DFT results

Task: estimate the ωB97M-V/SMD//B3LYP-D4 result for the aqueous cleavage of the Si-H bond of Si(SiH3)3-H (a cluster model of silicon) by HF with HCl (3 further explicit waters, etchant at 1 mol/L, its parts already together, direct path with no adduct) (remark: this method missed its lab check).
Answer: gas-phase electronic part of the Gibbs energy barrier at 25 °C 43.4 kJ/mol, continuum solvation part of the Gibbs energy barrier at 25 °C 11.9 kJ/mol, zero-point part of the Gibbs energy barrier at 25 °C -2.8 kJ/mol, thermal enthalpy part of the Gibbs energy barrier at 25 °C 6.2 kJ/mol and entropic (-TΔS) part of the Gibbs energy barrier at 25 °C 39.2 kJ/mol

Q: What does transition-state theory on optB88-vdW//r2SCAN+rVV10 give for H2 adsorbed on a full inhibitor layer of bis(dimethylamino)dimethylsilane (bound by SiMe2(NMe2)2 + H* → SiC4H12N* + C2H7N; 2.3 per nm²) on hydroxylated m-ZrO2(-111) with 4.5 × 10¹⁴ bridging OH/cm² (1.33 nm² cell, gas at 10 Pa) (remark: r2SCAN+rVV10 missed its lab check on layers' densities and losses)?
A: The log10 of the equilibrium fractional coverage by the intact molecule, ignoring reactions (250 °C) is -9.1.

Task: estimate the ωB97M-V//ωB97X-D3(BJ) result for the gas-phase dissociation AlMe2Br⁻ → AlMeBr⁻ + CH3 (remark: not checked against measurements).
Answer: dissociation energy at 0 K 2.21 eV

Q: What does rev-vdW-DF2 give for solid Al(tmeda)H3 (chain structure, space group P21/c, 4 formula units per primitive cell) (remark: this method missed its lab check on differences between like compounds; melting and decomposition are ignored; this method overstates metal-organics' vapor pressures, on average over tenfold; this functional's sublimation energies depend on the pseudopotentials)?
A: The log10 of the vapor pressure in Pa (25 °C) is -3.2, the log10 of the vapor pressure in Pa (75 °C) is -0.3, the log10 of the vapor pressure in Pa (125 °C) is 1.8, the log10 of the vapor pressure in Pa (175 °C) is 3.4 and the sublimation temperature at a vapor pressure of 1 Torr is 408 K.

Task: estimate the DFT-PBEsol result for a single Co atom adsorbed at the B step edge (triangular microfacet) of Rh(111) (remark: the same calculation in r2SCAN+rVV10 missed its lab check on metal adatoms).
Answer: adsorption energy at the step's foot, from the free atom (negative if bound) -5.186 eV

Q: What does HSE06 on r2SCAN+rVV10 geometries give for La/Mo co-substituted HfO2 (monoclinic, P21/c) with cation fractions of 6.25% and 3.12%, respectively (stress-free, one quasi-random Hf29La2MoO64 cell) (remark: not checked against measurements)?
A: The energy relative to the polar Pca21 phase is -46.2 meV per formula unit.

Task: estimate the PBE0-D3(BJ) result for the gas-phase reaction Si(nBu)(OMe)3 → SiH(OMe)3 + C4H8 (C4H8: 1-butene).
Answer: magnitude of the transition state's imaginary frequency 519 cm-1, C-H distance in the transition state (breaking bond) 1.814 Å, Si-C distance in the transition state (breaking bond) 2.144 Å and Si-H distance in the transition state (forming bond) 1.578 Å

Q: What does transition-state theory with Eckart tunneling on CCSD(T)//ωB97X-D3(BJ) give for the gas-phase oxidative-addition pathway from CuCl + HI to CuHClI (remark: the same calculation in ωB97M-V missed its lab check on rates; needs a change of spin, so may be far slower; may be far slower at low pressure; a path in another spin may be far faster; its basis overbinds saddles with such heavy atoms, so the barrier is probably too low)?
A: The log10 of the rate constant in cm³ molecule⁻¹ s⁻¹ (100 °C, triplet path, high-pressure limit) is -43.9, the log10 of the rate constant in cm³ molecule⁻¹ s⁻¹ (200 °C, triplet path, high-pressure limit) is -37.0, the log10 of the rate constant in cm³ molecule⁻¹ s⁻¹ (300 °C, triplet path, high-pressure limit) is -32.4 and the log10 of the rate constant in cm³ molecule⁻¹ s⁻¹ (400 °C, triplet path, high-pressure limit) is -29.2.

Task: estimate the B2GP-PLYP-D3(BJ)//ωB97X-D3(BJ) result for the gas-phase dissociative electron attachment e⁻ + MgCl(OtBu) → MgCl⁻ + OtBu (remark: not checked against measurements).
Answer: thermochemical threshold energy at 0 K 2.68 eV

Q: What does r2SCAN+rVV10//rev-vdW-DF2 give for solid Ta(C8H5F3NO)(OiPr)4 (C8H5F3NO has SMILES [O-]C(=Cc1ccccn1)C(F)(F)F) (molecular crystal, space group P21/c, 4 formula units per primitive cell, hypothetical packing copied from the Nb analogue) (remark: the same calculation in rev-vdW-DF2 missed its lab check on differences between like compounds)?
A: The static sublimation energy (no vibrations) is 148.5 kJ/mol and the sublimation enthalpy at 298 K (estimated as the static energy minus 2RT) is 143.5 kJ/mol.

Task: estimate the DFT-r2SCAN result for a Zn atom (neighbours O at 1.87, 1.93 and 1.94 Å; nearest metal Ga at 2.79 Å; 1.6 Å from the defect) at an O vacancy (charge +1; the missing O was bonded to 1 Ga and 2 Zn; nearest metals Zn at 1.6 Å, Ga at 1.8 Å, Zn at 2.4 Å, Ga at 3.2 Å and Zn at 3.4 Å) in amorphous Ga-Zn oxide (Ga:Zn = 1:2) (remark: a learned potential made the glass; this form is never the stable one in HSE06).
Answer: net s spin on the atom (in its PAW sphere) 0.022 electrons, net p spin on the atom (in its PAW sphere) 0.045 electrons and net d spin on the atom (in its PAW sphere) 0.020 electrons

Task: estimate the DFT-r2SCAN result for polar orthorhombic (Pca21) ZrO2 with Se on 1.56% of the anion sites (stress-free, Zr32O63Se cell, single domain, axis 1 the long one and 3 along the polarization as counted from fluorite) (remark: not checked against measurements).
Answer: piezoelectric constant e33 -1.53 C/m², piezoelectric constant e31 -2.00 C/m², piezoelectric constant e32 -1.98 C/m², piezoelectric constant e15 -0.33 C/m² and piezoelectric constant e24 0.76 C/m²

Q: What does ωB97X-D3(BJ) give for the gas-phase adduct of Zn(C2H5)2 with N2H4 preceding protonolysis to Zn(NH2NH)(C2H5) and C2H6 (singlet)?
A: The entropy at 298 K and 1 bar relative to the separated reactants is -156.7 J/(mol K) and the total Hirshfeld charge on the first reactant's atoms is -0.15 e.

Task: estimate the PBE0-D3(BJ) result for the gas-phase reaction BH2Me → BH + CH4 (remark: not checked against measurements).
Answer: reaction enthalpy at 298 K 373.5 kJ/mol and reaction entropy at 298 K and 1 bar 110 J/(mol K)

Task: estimate the transition-state theory on ωB97M-V//r2SCAN+rVV10 result for the reaction O-H* + SiCl4 → O-SiCl3* + HCl on methylated amorphous SiO2 with 2.8 Si-CH3/nm² and 1.4 OH/nm² (model of SiOCH) (1.45 nm² cell, gas at 10 Pa) (remark: r2SCAN+rVV10 missed its lab check on sticking probabilities; one patch of a glass that a learned potential made; the slab may have a lower form).
Answer: Arrhenius activation energy of the reaction from the adsorbed state (250 °C) 1.02 eV, log10 of the rate constant of the reaction from the adsorbed state in s⁻¹ (250 °C) 1.5, log10 of the reverse rate constant in s⁻¹ (250 °C) -3.2 and log10 of the reaction probability per collision (250 °C) -10.5

Q: What does PBEsol (partly with r2SCAN force constants) + T-matrix and Boltzmann transport give for a boron interstitial defect (B(i)) in zinc blende GeSi (ordered model, charge +1, no free-carrier scattering) (remark: the same calculation in r2SCAN missed its lab check on dopants that give free carriers; from a small supercell, whose images affect the defect strongly; the real, disordered material conducts heat much less well)?
A: The lattice thermal conductivity at 300 K (1e17 defects/cm³) is 109 W/(m K), the lattice thermal conductivity at 300 K (1e18 defects/cm³) is 108 W/(m K), the lattice thermal conductivity at 300 K (1e19 defects/cm³) is 99.9 W/(m K), the lattice thermal conductivity at 300 K (1e20 defects/cm³) is 70.4 W/(m K) and the lattice thermal conductivity at 300 K (1e21 defects/cm³) is 35.6 W/(m K).

Q: What does rev-vdW-DF2//r2SCAN+rVV10 give for the reaction Ru(dmbd)(CO)3 → Ru(dmbd)(CO)2* + CO* (dissociative adsorption; dmbd = 2,3-dimethylbutadiene) on Mo(110) surface, no adsorbates or surface termination groups (1.12 nm² cell) (remark: not checked against measurements)?
A: The adsorption energy before reaction (negative if bound) is -5.07 eV, the reaction energy (from the separated reactants to the product) is -4.97 eV and the reaction energy (from the separated reactants to the product, at the best site found) is -5.27 eV.

Q: What does LAK on r2SCAN geometries give for an O atom (bonded to 2 Ga and 2 Zn at 1.99 to 2.05 Å) in amorphous In-Ga-Zn oxide (In:Ga:Zn = 1:3:6) (defect-free, quenched sample 4) (remark: such values missed their lab check; a learned potential made the glass)?
A: The quadrupole coupling C_Q of ¹⁷O is 3.38 MHz.

Q: What does r2SCAN+rVV10 give for Sr-doped polar orthorhombic HfO2 (Pca2₁) with Sr on 3.12% of cation sites and charge-compensating vacancies on 1.56% of O sites ((111) film at 0% biaxial strain, one quasi-random Hf31SrO63 cell, uniform polarization reversal through the tetragonal structure) (remark: the tetragonal structure is distorted)?
A: The mean travel of the anions relative to the cations is 0.535 Å and the effective charge of an anion over its travel is -1.95 e.

Task: estimate the r2SCAN-D4//ωB97X-D3(BJ) result for gaseous Co(SiH3)(CO)2 (name: dicarbonyl(silyl)cobalt) (remark: a ground state's spin is unsure).
Answer: electronic energy of the singlet relative to the triplet -0.22 eV

Task: estimate the r2SCAN on HSE06 geometries result for a molybdenum interstitial defect (Mo(i)) in diamond cubic Si (#227) (charge +1, spin 1/2, about C3v symmetry) (remark: sensitive to the k-mesh).
Answer: net spin on all the Mo atoms 0.32 electrons and net spin on all the Si atoms 0.69 electrons

Q: What does PBEsol on rescaled r2SCAN geometries give for tantalum nitride (TaN) (#187) (remark: not checked against measurements)?
A: The bulk ballistic conductance per area at 300 K (along [2-1-10]) is 0.0464 ×10¹⁵ S/m².

Q: What does rev-vdW-DF2 give for CHCHCH on Si-precovered (16.1 nm⁻²), Si-terminated CoSi2(111) (1.12 nm² cell) (remark: this method missed its lab check on clean surfaces)?
A: The formation energy (against CH4(g) and H2(g)) is 3.78 eV and the change in adsorption energy from the clean surface (positive if weaker) is 0.57 eV.

Task: estimate the HSE06 on r2SCAN geometries result for a Ga atom (bonded to 6 O at 1.92 to 2.33 Å) in amorphous In-Ga-Zn-O (In:Ga:Zn = 1:2:1) (defect-free, quenched sample 1) (remark: such values missed their lab check; a learned potential made the glass).
Answer: quadrupole coupling C_Q of ⁷¹Ga 20.6 MHz